Calculations on P substituting for Al at the Σ3 (111)[1-10] symmetric tilt grain boundary in CsCl-type RuAl (1.62 solute atoms per nm²) with PBEsol + Landauer transport (remark: the same calculation in r2SCAN missed its lab check on pure metals' clean boundaries; may not be converged) yield a segregation-induced change in GB specific resistance of -0.15 fΩ m², a RA of 1.35 fΩ m², a 1 − T̄ (T̄ = mean electron transmission probability) of 65.1 % and a specific Landauer conductance (per unit area) of 0.4832 ×10¹⁵ S/m².
Calculations on interstitial C solute at the asymmetric 52.2° Σ75 (3 -4 0)/(2 -11 10) boundary in fcc Ir (site no. 82 of 160 in order of increasing energy from a machine-learning potential, 0.9 solutes per nm²) with r2SCAN + Landauer transport (remark: this method missed its lab check on pure metals' clean boundaries) yield a segregation-induced change in GB specific resistance of 0.021 fΩ m², a RA of 0.608 fΩ m², a mean electron reflection probability for incidence from the (3 -4 0) grain of 55.5 %, a mean electron reflection probability for incidence from the (2 -11 10) grain of 54.8 % and a specific Landauer conductance (per unit area) of 0.9079 ×10¹⁵ S/m².
With r2SCAN + Landauer transport, we obtain for W substituting for Si at the (011) twin boundary in C54 TiSi2 (solute loading 0.88 atoms nm⁻², a the shortest axis, c the longest) (remark: this method missed its lab check on pure metals' clean boundaries; may not be converged) a segregation-induced change in GB specific resistance of 0.237 fΩ m², a RA of 1.06 fΩ m², a 1 − T̄ (T̄ = mean electron transmission probability) of 39.4 % and a specific Landauer conductance (per unit area) of 0.3706 ×10¹⁵ S/m².
With r2SCAN + Landauer transport, we obtain for interstitial O at the asymmetric 64° grain boundary (8 -9 1 12)/(3 2 -5 -18) in hcp Ru (site ranked 3 of 159 from the most stable by a learned potential, 0.8 solute atoms per nm²) (remark: this method missed its lab check on pure metals' clean boundaries) a segregation-induced change in GB specific resistance of 0.011 fΩ m², a RA of 0.703 fΩ m², a mean electron reflection probability for incidence from the (8 -9 1 12) grain of 53.9 %, a mean electron reflection probability for incidence from the (3 2 -5 -18) grain of 55.8 % and a specific Landauer conductance (per unit area) of 0.7800 ×10¹⁵ S/m².
Calculations on Si impurity at the fcc Rh Σ9 (221)[1-10] symmetric tilt GB (substitutional solute on the Rh site, 4.62 atoms nm⁻²) with PBEsol + Landauer transport (remark: the same calculation in r2SCAN missed its lab check on pure metals' clean boundaries; may not be converged) yield a segregation-induced change in GB specific resistance of 0.158 fΩ m², a RA of 0.565 fΩ m², a 1 − T̄ (T̄ = mean electron transmission probability) of 55.9 % and a specific Landauer conductance (per unit area) of 0.9892 ×10¹⁵ S/m².
With PBEsol + Landauer transport, we obtain for H at the Σ7(321)[-111] symmetric tilt GB in fcc Cu (interstitial occupancy, solute areal density of 1.05×10¹⁴ cm⁻²) (remark: the same calculation in r2SCAN missed its lab check on pure metals' clean boundaries; may not be converged) a segregation-induced change in GB specific resistance of 0.022 fΩ m², a RA of 0.177 fΩ m², a 1 − T̄ (T̄ = mean electron transmission probability) of 16.8 % and a specific Landauer conductance (per unit area) of 0.9527 ×10¹⁵ S/m².
Calculations on phosphorus at a Σ5 (001) twist boundary in body-centered cubic molybdenum (substitutional solute on the Mo site, 2.01 atoms nm⁻²) with PBEsol + Landauer transport (remark: the same calculation in r2SCAN missed its lab check on pure metals' clean boundaries; the solute changed the boundary's structure; may not be converged) yield a segregation-induced change in GB specific resistance of -0.030 fΩ m², a RA of 1.04 fΩ m², a 1 − T̄ (T̄ = mean electron transmission probability) of 56.9 % and a specific Landauer conductance (per unit area) of 0.5482 ×10¹⁵ S/m².
Calculations on Ag substituting for Al at the Σ3 (112)[1-10] symmetric tilt grain boundary in CsCl-type NiAl (with 1.24 solute atoms per square nanometre) with PBEsol + Landauer transport (remark: the same calculation in r2SCAN missed its lab check on pure metals' clean boundaries; may not be converged) yield a segregation-induced change in GB specific resistance of 0.027 fΩ m², a RA of 0.307 fΩ m², a 1 − T̄ (T̄ = mean electron transmission probability) of 24.4 % and a specific Landauer conductance (per unit area) of 0.7945 ×10¹⁵ S/m².